At the DFT (PBE) level, rock-salt InP [Fm-3m] shows an elastic constant C44 of 26.18 GPa, a Poisson's ratio (Hill average) of 0.295, a longitudinal speed of sound in a polycrystal of 4.617 km/s, a transverse speed of sound in a polycrystal of 2.490 km/s and an elastic Debye temperature of 298.8 K. As measured, InP (F-43m) has a transverse speed of sound of 3.1 km/s. As measured, InP (zincblende, F-43m) has a Poisson's ratio of 0.369 (300 K, stress and strain within {111} plane; derived from measured elastic constants, ultrasonic wave velocity), a longitudinal speed of sound of 5.13 km/s (300 K) and a Debye temperature of 321 K (300 K).